DFT results

According to transition-state theory on ωB97M-V//PBE0-D3(BJ), the gas-phase reaction TiCp2HMe → TiCp2 + CH4 (remark: not checked against measurements; the products need a change of spin) has a log10[k∞(200 °C)/s⁻¹] of 5.9, a log10[k∞(300 °C)/s⁻¹] of 7.1 and a log10[k∞(400 °C)/s⁻¹] of 8.0. At the HSE06 on r²SCAN geometries level, an O atom (bonded to 2 In, 1 Ga and 1 Zn; 3.20 Å from the defect) at an O vacancy (charge +2; the missing O was bonded to 2 In and 2 Zn; nearest metals Zn at 2.2 Å, Zn at 2.7 Å, In at 2.9 Å, Ga at 3.1 Å and Ga at 3.1 Å) in non-crystalline In–Ga–Zn oxide with [In]:[Ga]:[Zn] = 3:1:1 (remark: such values missed their lab check; a learned potential made the glass) shows a ¹⁷O quadrupolar coupling constant C_Q of 3.11 MHz. According to a mean-field microkinetic model on rev-vdW-DF2 (worse than guessing on published processes), thermal ALD of TiAl on Al-terminated γ-TiAl(110) from TiBr4, then Al(CH3CH(CH2)CH3)3 (doses: 10 Pa for 2 s then 100 Pa for 10 s, with 5 s purges) (remark: this model missed its lab check; saturation is unsure, as dense layers rebuild the surface; no growth of TiAl, with solid TiC favoured; that may be false, as this functional puts deposition too far uphill; not yet steady) has a net per-cycle Al growth at 100 °C of 0.00 atoms/nm² and a net per-cycle Ti growth at 100 °C of 0.036 atoms/nm². According to r²SCAN+rVV10, a 6-atom Ni cluster on Ag(111) (lowest flat-lying form) has a shortest Ni-Ni bond length in the cluster of 2.33 Å, a d_min(Ag_surf) of 2.54 Å, a Bader charge transfer from the cluster to the support (positive when the cluster loses electrons) of 0.28 e, a net Hirshfeld spin moment of the cluster of 6.0 μ_B and a metal–support adhesion energy of the whole cluster, with the free cluster held in its adsorbed shape (positive if bound) of 7.94 eV. At the r²SCAN+rVV10 level, H2 adsorbed on Ru(dmbd)(CO)2* on a-HfO2 (6.7 OH per nm²), formed via Ru(dmbd)(CO)3 → Ru(dmbd)(CO)2* + CO (1.19 nm² cell) (remark: one patch of a glass that a learned potential made; the precursor's own reaction is doubtful) shows a closest approach of the molecule's H to any surface O atom of 2.73 Å and a Bader net charge of the adsorbate of 0.00 e. According to r²SCAN+rVV10, a single Mo adatom on Cu(110) under 1.5% of biaxial tension (remark: the adatom is metastable, as it's lower once it enters or rearranges the surface) has a distance to the closest Cu atom at the energetically most favorable site of 2.57 Å, an adatom z coordinate at its ground-state site, with the clean surface's topmost atom at z = 0 of 1.39 Å, a net Bader charge at the lowest-energy adsorption site of 0.40 e and an abs(m_s) of the adatom from Hirshfeld partitioning, lowest-energy adsorption site of 3.73 μ_B. At the HSE06 hybrid DFT level, hydrogen interstitial (H_i) in a-In-Ga-Zn-O with In:Ga:Zn = 2:1:3 (mean over 8 sites with 2 In + 1 Zn around the hydroxyl's O) (remark: a learned potential made the glass; not checked against measurements) shows a lowest single-hop oxygen-to-oxygen proton migration barrier, charge +1 of 0.53 eV. At the r2SCAN meta-GGA level, As on Si's site next to interstitial O in diamond cubic Si (space group Fd-3m) (in its lowest form at each charge) shows a ΔV_rel (q = +1, E_F = E_V) of 14.2 Å3, a charge-state +1 relaxation volume, Fermi level pinned to the conduction band edge of 11.4 Å3, a strain derivative of the defect formation energy, dE_f/dε, for biaxial tension in the (001) plane, q = +1, E_F at the VBM of -109 meV/%, a minimum ∂E_form/∂ε over orientations, uniaxial tension along [110] with lateral relaxation, charge state +1, Fermi level at E_v of -105 meV/% and an upper limit over orientations of the formation energy vs. tensile strain slope, uniaxial stress along [110], charge +1, Fermi energy at the valence band edge of 3 meV/%. At the r²SCAN + Boltzmann transport with electron-phonon scattering level, L10 PtZn (remark: this method missed its lab check) shows a ρ_a(295 K), phonon-limited of 3.60 micro-ohm cm, a c-axis phonon-limited resistivity at 295 K of 2.43 micro-ohm cm, a phonon-limited ρ (295 K, from direction-averaged σ) of 3.10 micro-ohm cm and an electron mean free path λ at 295 K, from the ρλ product and the phonon-limited resistivity of 34.8 nm. At the PBEsol (partly with r²SCAN force constants) + T-matrix and Boltzmann transport level, a Mg atom occupying an Al lattice site in wurtzite aluminium nitride (charge -1, no free-carrier scattering, 1e20 defects/cm³, averaged over directions) (remark: the same calculation in r2SCAN missed its lab check on dopants that give free carriers; the defect's scattering is probably a little low) shows a lattice thermal conductivity κ_L at room temperature including only the force-constant perturbation of the defect of 242 W m⁻¹ K⁻¹. According to harmonic transition-state theory on RPBE//rev-vdW-DF2, the CCHCHCCHCO* fragmentation step giving CHCCHCHC* + CO* on an Ir(111) slab has a log10(k_1/s⁻¹), forward step, T = 200 °C of 10.8, a log10(k_1/s⁻¹), forward step, T = 300 °C of 11.3, a log10(k_1/s⁻¹), forward step, T = 400 °C of 11.7 and a lg(k_rev/s⁻¹) at 300 °C, site-normalised, unit coverages of -0.5. According to r2SCAN meta-GGA, interstitial Fe in 4H-carborundum (net spin 2 μB at charge +2 and 3 μB at charge +1, in a metastable form at charge +2) (remark: a lower electronic state was found; such values missed their lab check) has a PL band width W(0 K) for electron capture by the +2 state of 0.36 eV. According to optB88-vdW//rev-vdW-DF2, atomic P adsorbed on Si-terminated C54-TiSi2(111) (remark: the same calculation in rev-vdW-DF2 missed its lab check) has an E_form using PH3 gas and H2 gas as references of -0.76 eV. At the r²SCAN with a full core hole level, the mean spectrum of 8 random O atoms in a-In-Zn-O (cation ratio In:Zn = 1:3) (defect-free, quenched sample 3, 1 eV broadening, energy scale calibrated to ZnO's measured peak) (remark: such values missed their lab check; a learned potential made the glass) shows an O K-edge onset energy (σ = 0.25 Mb) of 531.87 eV, a center of gravity of the O K-edge absorption from 528 to 548 eV of 538.48 eV and a position of the only O K-edge absorption peak of 534.8 eV. At the r2SCAN meta-GGA level, scandium-doped wurtzite AlN (41.7% of cation sites) ((0001) film at 0% biaxial strain, one quasi-random Al28Sc20N48 cell) (remark: the same calculation in r2SCAN+rVV10 missed its lab check) shows a high-frequency dielectric constant perpendicular to the c axis of 5.12 and a high-frequency dielectric constant parallel to the c axis of 5.38. According to rev-vdW-DF2, Pt-substituted NiAl(110) (one Al replaced in the terminating Al/Ni plane) (remark: this method missed its lab check on pure metals) has a formation energy of substitutional Pt on the Al site (referenced to the elemental solids) of 0.82 eV and a segregation energy ΔE_seg referenced to a like site 4.2 Å beneath the surface (negative values favour this site) of 0.20 eV. At the r²SCAN+rVV10 level, the reaction Si-O + H2 → Si-H + H-O of one molecule with one Si-O bond in OSG (SiCOH) with a Si-CH2-Si to Si-O-Si ratio of 1:3 (Si32C16O48H32 cell) (at one 1.63 Å bond picked as typical, with the attacked Si bonded to 4 O, and the leaving O to 2 Si at an angle of 128° to the bond) (remark: the glass is a bond-switching model) shows a ZPE(pre-reaction complex) − ZPE(free molecule) − ZPE(empty glass) of 0.02 eV, a zero-point correction to E_TS, with the free gas and the empty glass as reference of 0.11 eV and a ΔZPE of reaction (vs. free molecule + bare glass) of 0.25 eV. At the r2SCAN meta-GGA level, an isolated 1.21 nm thick (110) slab of metallic rhodium (Rh) (space group #225) (9 atomic layers) (remark: magnetic here, unlike the bulk, perhaps spuriously; functionals differ widely on its moments) shows a maximum atomic magnetic moment of 0.78 μ_B, a min. on-site moment μ_min (negative if antiparallel to μ_max) of -0.05 μ_B and a sum of local magnetic moments per 9-atom cell of 2.40 μ_B. According to CCSD(T)//PBE0-D3(BJ), the gas-phase reaction TaCl4(dmp) → TaCl4 + dmp (dmp: 3-dimethylaminopropyl) (remark: not checked against measurements) has a bond dissociation enthalpy at 298 K of 319.1 kJ/mol. At the PBEsol on r²SCAN geometries level, Ta on Ru's site at the I2 stacking fault on (0001) in Ru (space group P63/mmc) (remark: not checked against measurements) shows an E_seg at the site nearest the fault plane, negative for binding of -0.283 eV. According to ωB97M-V//r²SCAN+rVV10, Hf(NEtMe)4 adsorbed on amorphous InGaZnO4 with 6.9 OH per nm² (coverage 0.43 per nm², reacted: HfC12H33N4 (with H from the surface, on Ga and O)) (remark: not checked against measurements; one small patch, and a learned potential made the glass; the surface is metastable, as it has a lower form; other products may be lower) has an energy change on reactive adsorption of the gas-phase molecule (negative if exothermic) of -3.90 eV. At the r2SCAN meta-GGA level, Ca-Si co-doped wurtzite GaN with 25% Ca and 25% Si on the cation sites (stress-free, one quasi-random Ga24Ca12Si12N48 cell, lowest unconstrained path found for polarization reversal in 48 formula units) (remark: not checked against measurements) shows a ferroelectric switching energy barrier of 53.9 meV per formula unit. At the ωB97M-V/SMD//B3LYP-D4 level, the Si–O bond-breaking step in the wet etching of SiO2 (modeled by the Si(OH)F2-OSiH3 cluster) by aqueous HF with HCl (3 further explicit waters, etchant at 1 mol/L, its parts already together, associative path) (remark: this method missed its lab check) shows a ΔG(separated reactants → reactant complex) at 25 °C of 21.1 kJ/mol, a first transition-state free energy with respect to infinitely separated reactants (silicon–fluorine bond formation and hydrogen transfer, 25 °C) of 45.3 kJ/mol, a free energy ΔG of the reaction intermediate referenced to infinitely separated reactants (adduct, 25 °C) of 24.6 kJ/mol, a Gibbs free energy ΔG at 25 °C of the second transition state, in which the Si–O bond breaks and H is transferred, referenced to infinitely separated reactants of 39.1 kJ/mol and a Gibbs free energy of the product complex relative to the separated reactants at 25 °C of 16.4 kJ/mol. According to ωB97M-V/C-PCM//B3LYP-D4, the Ga(OH)2(H2O)-AsH2 + H2O2 reaction in water (Ga–As bond oxidation, cluster model of GaAs) (no further explicit waters, etchant at 1 mol/L, an alternative to the lowest path found, multistep oxidation) (remark: this method missed its lab check; probably too high, as this functional overestimates saddles with a long O-O bond; the metal has fewer neighbors than in many solids, so may react far more easily than its film; the metal may hold too few waters; ωB97M-V's barriers on metals are below measured ones) has an effective activation Gibbs energy at 25 °C (maximum rise above the lowest preceding minimum, reactants included) of 132.3 kJ/mol.